Computed values

| formula | system | functional | remark | D_0 [eV] |
|---|---|---|---|---|
| the gas-phase dissociation V(CF3)Cl3 → VCl3 + CF3 | - | ωB97M-V//ωB97X-D3(BJ) | not checked against measurements | 1.50 |
| gas-phase dissociation SiCl2(NMe2)2 → SiCl(NMe2)2 + Cl | - | r2SCAN-D4//ωB97X-D3(BJ) | not checked against measurements | 4.77 |
| the gas-phase dissociation ZrF4(C2H4) → ZrF3(C2H4) + F | - | r2SCAN-D4//ωB97X-D3(BJ) | not checked against measurements | 5.85 |
| the gas-phase dissociation ZrF3Cl → ZrF2Cl + F | - | ωB97M-V//ωB97X-D3(BJ) | not checked against measurements | 6.62 |
| gas-phase dissociation GaCl(NEt2) → GaCl + NEt2 | - | ωB97M-V//ωB97X-D3(BJ) | not checked against measurements | 0.72 |
| gas-phase dissociation WOCl4(PMe3) → WOCl4 + PMe3 | - | B2GP-PLYP-D3(BJ)//ωB97X-D3(BJ) | not checked against measurements | 1.31 |
| PH₂ + NCO dissociation channel of the isolated PH₂(NCO) molecule | - | r2SCAN-D4//ωB97X-D3(BJ) | not checked against measurements | 3.39 |
| TiO + H channel of gas-phase Ti(O)H dissociation | - | r2SCAN-D4//ωB97X-D3(BJ) | not checked against measurements | 2.38 |
| gas-phase dissociation SiMe(OEt)2 → SiMe(OEt) + OEt | - | ωB97M-V//ωB97X-D3(BJ) | not checked against measurements; a structure keeps a stray imaginary mode | 3.12 |
| gas-phase dissociation WCl5(NHMe2) → WCl5 + HNMe2 | - | ωB97M-V//ωB97X-D3(BJ) | not checked against measurements | 1.37 |
| gas-phase dissociation Mg(OH)(OMe) → Mg(OH) + OCH3 | - | CCSD(T)//ωB97X-D3(BJ) | not checked against measurements | 4.17 |
| the gas-phase dissociation Al(SH) → Al + SH | - | ωB97M-V//ωB97X-D3(BJ) | not checked against measurements | 3.98 |
| gas-phase dissociation In(iPr)2 → In(iPr) + iPr | - | r2SCAN-D4//ωB97X-D3(BJ) | not checked against measurements | 0.73 |
| CrBr₂ + O channel of gas-phase CrOBr₂ dissociation | - | PBE0-D3(BJ)//ωB97X-D3(BJ) | not checked against measurements | 4.41 |
| RuOI + O channel of gas-phase RuO₂I dissociation | - | CCSD(T)//ωB97X-D3(BJ) | not checked against measurements; some of this molecule's thresholds have a large triples correction; a ground state's spin is unsure | 5.30 |
| the gas-phase dissociation c-C4H3F5 → C4H3F4 (SMILES F[C]1CC(F)C1(F)F) + F | parent molecule: 1,1,2,2,3-pentafluorocyclobutane | r2SCAN-D4//ωB97X-D3(BJ) | not checked against measurements | 4.90 |
| gas-phase dissociation AsH2(OtBu) → AsH2 + OtBu | - | ωB97M-V//ωB97X-D3(BJ) | not checked against measurements | 2.77 |
| Mo(OH)₂ + O channel of gas-phase MoO(OH)₂ dissociation | - | ωB97M-V//ωB97X-D3(BJ) | not checked against measurements; a ground state's spin is unsure | 6.63 |
| RuCl₂ + CO dissociation channel of the isolated RuCl₂(CO) molecule | - | PBE0-D3(BJ)//ωB97X-D3(BJ) | not checked against measurements | 1.45 |
| TaClBr₃ + Cl channel of gas-phase TaCl₂Br₃ dissociation | - | r2SCAN-D4//ωB97X-D3(BJ) | not checked against measurements | 3.69 |
| the gas-phase dissociation CH2F2 → CH2F + F | - | r2SCAN-D4//ωB97X-D3(BJ) | not checked against measurements | 4.93 |
| RuF + O channel of gas-phase RuOF dissociation | - | r2SCAN-D4//ωB97X-D3(BJ) | not checked against measurements; a ground state's spin is unsure | 5.36 |
| gas-phase dissociation GeF4(NMe3) → GeF4 + NMe3 | - | r2SCAN-D4//ωB97X-D3(BJ) | not checked against measurements | 1.04 |
| the gas-phase dissociation MoOClBr → MoOCl + Br | - | B2GP-PLYP-D3(BJ)//ωB97X-D3(BJ) | not checked against measurements | 3.88 |